Computed values

AuAlSeS (Pma2) by LDA (remark: doubtful: it includes the strain energy of another functional's geometry) => energy of mixing from AuAlS2 and AuAlSe2 in the Pccm structure 0.607 meV/atom